{"formula": "MnAu3Mg", "sg": "P21/m", "xc": "SevenNet-0 (machine-learned potential)", "volume per atom [A^3/atom]": 17.5}
{"formula": "MgZnSeTe", "sg": "R3m", "xc": "HSE06", "volume per atom [A^3/atom]": 27.9}